Experiment gives CrCl2 (Pnnm) an ordered moment of 3.68 μB (for Cr, 4.2 K). r2SCAN+U+rVV10 gives monoclinic CrCl2 (space group C2/m, No. 12) a largest atomic moment of 3.45 μB, a magnetisation of 0.00 T and a lead of parallel spins over the best other order of -11.3 meV per magnetic atom.